Computed values

Compound; Case; Functional; Remark; +1/0 trap level above the valence band edge of amorphous In3GaZn2O8 [eV]
N_O-H complex near the a-HfO2/a-In3GaZn2O8 interface; 6.4 Å from interface 1 on the amorphous In3GaZn2O8 side; r2SCAN; "one site in one model; a metastable level in HSE06; the glass itself may hold the carrier; the passivant doesn't stay bonded at the defect; the same calculation in HSE06 missed its lab check"; 0.08